Li2BeTe2 (space group I-42d) was studied in r²SCAN, where its atomic volume equals 21.7 Å³ per atom.

a scandium monotelluride(001) slab (space group P4/nmm) was studied in r2SCAN+rVV10, where its E_surf equals 0.30 J m⁻².

CrRuB2O6 (space group R-3) was studied in r2SCAN+U, where its mass density equals 5.03 g/cc and its decomposition energy (negative if stable) equals 33 meV atom⁻¹.

In5CuSe8 (space group P-42m) was studied in r2SCAN+rVV10, where its atomic volume equals 27.5 Å³ per atom.

Within r2SCAN+rVV10, NaSn2N2 (space group R-3m) is found to have a mass density of 6.20 g/cc, a cohesive energy Ec of 3.63 eV atom⁻¹ and an electronic density of states at the Fermi level N(EF) of 0.14 per eV per atom.

Within r²SCAN, AlMg2LiS4 (space group I-4) is found to have a mass density of 2.07 g/cc, a decomposition energy (negative if stable) of 24 meV atom⁻¹ and a cohesive energy Ec of 4.10 eV atom⁻¹.

Within r²SCAN, AlCaSiO3N (space group Pnma) is found to have a mass density of 4.01 g/cc, a decomposition energy (negative if stable) of 281 meV atom⁻¹ and a cohesive energy Ec of 5.92 eV atom⁻¹.

Zn6Ga2Sb4Te5 (space group P21) was studied in r2SCAN+rVV10, where its atomic volume equals 29.1 Å³ per atom.

Sr3BP3 (space group P63/m) was studied in HSE, where its computed min. direct gap equals 1.99 eV, its mass density equals 3.20 g/cc and its decomposition energy (negative if stable) equals 158 meV atom⁻¹.

Ge2Se3 (space group R-3m) was studied in r²SCAN, where its intermediate-to-maximum principal plasma frequency ratio equals 1, its fraction of incident solar radiation absorbed by a flat surface equals 53 %, its plasmonic quality factor −ε1/ε2 at 1550 nm equals 0.93, its reflectance R at λ = 1550 nm equals 73 % and its reflectivity difference ΔR between polarisations at λ = 1550 nm equals 31 points.

Mn2CuP2N5 (space group Cmc2_1) was studied in r2SCAN+U, where its computed VBM–CBM gap equals 2.56 eV.

Within r²SCAN, a Sc5O6(131) slab (space group C2/m) is found to have a vacuum work function of 2.23 eV.